First-principles data

crystal	space group	system	functional	result
B2 CuZr	-	(111) in-plane biaxial strain of +2%	EAM (force field)	ΔE vs. the undeformed cell 9.611 meV per atom; average in-plane stress (tensile positive) 4.401 GPa
ordered CdSe0.5Te0.5	P4/mmm	at 1.5 gigapascals	LDA	elastic constant C13 41.55 GPa; elastic constant C33 141.5 GPa; elastic constant C44 22.91 GPa; Hill-averaged Poisson ratio 0.315; polycrystalline P-wave velocity 3.955 km/s; speed of sound (shear waves, polycrystal) 2.056 km/s
Fe2NiSn	Ama2	-	PBE	N(EF) 0.763 states/eV per atom; spin polarisation near the Fermi level -28.15 %; largest local magnetic moment (spin contribution) 2.488 μ_B
Chevrel-phase LiMo6Se8	R-3	-	PBEsol	a 9.508 Å; unit-cell parameter c 11.31 Å; density 6.833 g/cm3; nearest-neighbor distance averaged over all atoms 2.523 Å